Q: What does rVV10 give for a (111)-oriented film of Pt$_{3}$Ti (t ≈ 9 Å, outermost Pt atoms replaced with Pd)?
A: The E$_{vac}$ − E$_{F}$ is 5.3 eV.

Task: estimate the PBE+D3(BJ) result for WNbS$_{2}$Se$_{2}$ (space group P3m1).
Answer: near-Fermi-level density of states (DOS, window half-width ≈ 0.4 eV) 0.383 states/eV per atom